{"formula": "Nb2VN5", "sg": "Cmcm", "xc": "the Wannier-Mott model (on r2SCAN's masses and permittivity)", "exciton Bohr radius (Wannier-Mott model) [angstrom]": 31.2, "Eb (Wannier-Mott) [eV]": 0.015}
{"formula": "Ca5Sb3H", "sg": "I4/mcm", "xc": "the Wannier-Mott model (on r2SCAN's masses and permittivity)", "exciton Bohr radius (Wannier-Mott model) [angstrom]": 15.2, "Eb (Wannier-Mott) [eV]": 0.049}
{"formula": "BaSnN2", "sg": "P6_3/mmc", "xc": "the Wannier-Mott model (on r2SCAN's masses and permittivity)", "exciton Bohr radius (Wannier-Mott model) [angstrom]": 31.5, "Eb (Wannier-Mott) [eV]": 0.027}
{"formula": "Cd3AsCl3", "sg": "P-3m1", "xc": "the Wannier-Mott model (on r2SCAN's masses and permittivity)", "exciton Bohr radius (Wannier-Mott model) [angstrom]": 10.4, "Eb (Wannier-Mott) [eV]": 0.149}
{"formula": "2H-MoTe2", "xc": "the Wannier-Mott model (on r2SCAN's masses and permittivity)", "exciton Bohr radius (Wannier-Mott model) [angstrom]": 17.5, "Eb (Wannier-Mott) [eV]": 0.029}
{"formula": "Sr2CdAs2", "sg": "Cmc2_1", "xc": "the Wannier-Mott model (on r2SCAN's masses and permittivity)", "exciton Bohr radius (Wannier-Mott model) [angstrom]": 50.5, "Eb (Wannier-Mott) [eV]": 0.016}
{"formula": "Ge3Se2Br2", "sg": "P2_1", "xc": "the Wannier-Mott model (on r2SCAN's masses and permittivity)", "exciton Bohr radius (Wannier-Mott model) [angstrom]": 26.1, "Eb (Wannier-Mott) [eV]": 0.028}
{"formula": "wurtzite-stannite Cu2CdGeS4", "xc": "the Wannier-Mott model (on r2SCAN's masses and permittivity)", "exciton Bohr radius (Wannier-Mott model) [angstrom]": 37.5, "Eb (Wannier-Mott) [eV]": 0.024}
{"formula": "LiSbS2", "sg": "C2/c", "xc": "the Wannier-Mott model (on r2SCAN's masses and permittivity)", "exciton Bohr radius (Wannier-Mott model) [angstrom]": 35.8, "Eb (Wannier-Mott) [eV]": 0.022}
{"formula": "ThGeTe4", "sg": "Cmc2_1", "xc": "the Wannier-Mott model (on r2SCAN's masses and permittivity)", "exciton Bohr radius (Wannier-Mott model) [angstrom]": 26.4, "Eb (Wannier-Mott) [eV]": 0.025}
{"formula": "NaCuZn3Te4", "sg": "P6_3mc", "xc": "the Wannier-Mott model (on r2SCAN's masses and permittivity)", "exciton Bohr radius (Wannier-Mott model) [angstrom]": 51.7, "Eb (Wannier-Mott) [eV]": 0.017}
{"formula": "SnGeSe2", "sg": "Pmc21", "xc": "the Wannier-Mott model (on r2SCAN's masses and permittivity)", "exciton Bohr radius (Wannier-Mott model) [angstrom]": 39.1, "Eb (Wannier-Mott) [eV]": 0.013}